First-principles data

RPBE predicts that tetragonal Co2YB2 [I4/mmm] (remark: not checked against measurements) has an areal ballistic conductance for transport normal to the (001) plane of 0.666 ×10¹⁵ S/m², an areal ballistic conductance for transport normal to the (100) plane of 0.422 ×10¹⁵ S/m², an areal ballistic conductance for transport normal to the (110) plane of 0.472 ×10¹⁵ S/m², an areal ballistic conductance for transport normal to the (101) plane of 0.475 ×10¹⁵ S/m², an areal ballistic conductance for transport normal to the (111) plane of 0.480 ×10¹⁵ S/m² and a direction-averaged specific Sharvin conductance of 0.520 ×10¹⁵ S/m².

ωB97M-V/C-PCM//B3LYP-D4 predicts that the aqueous cleavage of the Si-Si bond of Si(OH)-Si under the dimer of a nine-atom cage cut from Si(100) and capped with H (a cluster model of silicon) by HF2⁻ (3 further explicit waters, etchant at 1 mol/L, associative path) (remark: this method missed its lab check) has a ΔG of the product complex vs. separated reactants (25 °C) of -66.8 kJ mol⁻¹.